First-principles data

compound, symmetry, system, method, result
Ge7C, Pmm2, "+3% biaxial strain in the (010) plane, other dimensions held", DFT (r2SCAN), DOS within ~0.2 eV of E_F 0.061 states/eV per atom; strain energy E_s 20.51 meV atom⁻¹; average of the two in-plane principal stresses (tension taken as positive) 5.336 GPa
Ga2Si2O7, C2/m, -, GLLB-SC, calculated VBM–CBM gap 6.44 eV